Simulation summary

tricalcium dinitride (Ca3N2) (Ia-3, #206), 300 K by r2SCAN → frequency below which heat is carried (50%) 56 cm-1, frequency below which heat is carried (90%) 138 cm-1
Tl2HgZrCl6 (R3) by r2SCAN+rVV10 → field gradient Vzz (Hg) -1.23 ×10²¹ V/m², field gradient's asymmetry (Hg) 0.00, quadrupole coupling size (Hg) 11.5 MHz, highest NQR line (Hg) 5.73 MHz
h-boron nitride (P63/mmc, #194), substitutional Re impurity at the B site by r2SCAN+rVV10 with HSE06 band edges → transition level above valence band (-1/-2) 5.10 eV, transition level below conduction band (-1/-2) 0.42 eV, transition level above valence band (-2/-3) 5.35 eV, transition level below conduction band (-2/-3) 0.17 eV
Lu2Os2Si2C (C2/m, #12) by r2SCAN → field gradient's asymmetry (Lu) 0.08, field gradient Vzz (Os) -16.4 ×10²¹ V/m², field gradient's asymmetry (Os) 0.53
Ba3SrO4 (Cmmm, #65), interstitial Ba by r2SCAN with HSE06 band edges (remark: further charges may be stable) → transition level above valence band (+2/+1) 3.39 eV, transition level below conduction band (+2/+1) 0.01 eV
V3MoRh2 (Cmmm, #65) by r2SCAN + spin-orbit coupling → orbital moments (spins along b, Mo) -0.002 μB, orbital moments (spins along a, Mo) -0.003 μB
Al3Sc(111)/TiC(110) (rock salt type) interface by r2SCAN+rVV10 → work of separation 3.56 J/m², work of adhesion (at most twice the metal's surface energy) 2.99 J/m², contact angle 0 degrees
CaRhIrSi2 (I-4m2, #119) by r2SCAN → quadrupole coupling size (Ir) 68.1 MHz, highest NQR line (Ir) 34.0 MHz
YSc2Cu (Pnma, #62) by r2SCAN → Neel temperature 101 K, mean field temperature 128 K, Curie Weiss temperature 71 K, magnon bandwidth 147 meV, fastest magnon speed 25 km/s, slowest magnon speed 14 km/s
SnAs4Te7 (P-3m1, #164) by HSE06 + spin-orbit coupling → undoped conductivity over relaxation time (c, 300 K) 0.058 ×10¹⁸ per Ω m s, undoped conductivity over relaxation time (c, 600 K) 0.54 ×10¹⁸ per Ω m s, undoped conductivity over relaxation time (c, 900 K) 1.7 ×10¹⁸ per Ω m s
K3NbSe4 (Pnma, #62), substitutional Mn impurity at the Nb site, in the growth environment that most promotes this defect by r2SCAN+rVV10 with HSE06 band edges (remark: further charges may be stable) → formation energy with Fermi level in mid gap 0.77 eV
ZrAuZnSn (Pmmm, #47) by r2SCAN → field gradient Vzz (Au) 18.0 ×10²¹ V/m², field gradient's asymmetry (Au) 0.20
LaHfIr2Zn (I-4m2, #119) by r2SCAN → quadrupole coupling size (Hf) 401 MHz, highest NQR line (Hf) 85.9 MHz, field gradient Vzz (Ir) -23.8 ×10²¹ V/m², field gradient's asymmetry (Ir) 0.51, quadrupole coupling size (Ir) 470 MHz, highest NQR line (Ir) 245 MHz
Ba6AgBi2I3 (C2/m) by r2SCAN+rVV10 → plasma frequency 1.07 eV, rms Fermi velocity 2.35 ×10⁵ m/s, resistivity times mean free path 106 ×10⁻¹⁶ Ω m², lowest plasma frequency 0.72 eV, highest plasma frequency 1.48 eV, resistivity times mean free path along best axis 57.2 ×10⁻¹⁶ Ω m²
Na2MgMnO4 (P2/m) by r2SCAN + spin-orbit coupling → orbital moments (spins along [0.51 0 1], Mn) -0.014 μB, orbital moments (spins along b, Mn) -0.011 μB
sodium iridate (Na2IrO3) (C2/m, #12) by r2SCAN → field gradient Vzz (Ir) -10.5 ×10²¹ V/m², field gradient's asymmetry (Ir) 0.09, quadrupole coupling size (Ir) 206 MHz, highest NQR line (Ir) 103 MHz
Pb2ZrTiO6(100) [perovskite (110)]/Si(100) heterostructure by r2SCAN+rVV10 with HSE06 band edges (remark: this method missed its lab check) → conduction offset (film less substrate) -0.20 eV
SrLa2YIr (P4/mmm, #123) by r2SCAN → quadrupole coupling size (Ir) 545 MHz, highest NQR line (Ir) 273 MHz
FePtCu2 (Pmm2, #25) by r2SCAN + spin-orbit coupling → orbital moments (spins along c, Fe) 0.061 μB, orbital moments (spins along c, Pt) 0.058 μB, orbital moments (spins along a, Fe) 0.055 μB
Sr2YGaCr2O7 (Ima2, #46) by r2SCAN → Neel temperature 367 K, mean field temperature 1060 K, Curie Weiss temperature -1180 K
LaTeCl (P4/nmm, #129) by HSE06 + spin-orbit coupling → undoped conductivity over relaxation time (600 K) 0.00067 ×10¹⁸ per Ω m s, undoped conductivity over relaxation time (900 K) 0.022 ×10¹⁸ per Ω m s
Ba2GeSe2S2 (P21/m) by r2SCAN+rVV10 shifted to the HSE06 gap → onset of direct absorption at 10 per μm 3.51 eV
LaScC (Pmmn, #59) by r2SCAN+rVV10 → resistivity times mean free path along worst axis 78.4 ×10⁻¹⁶ Ω m²
TiNbRhAu (P4mm, #99) by r2SCAN → quadrupole coupling size (Au) 190 MHz, highest NQR line (Au) 94.9 MHz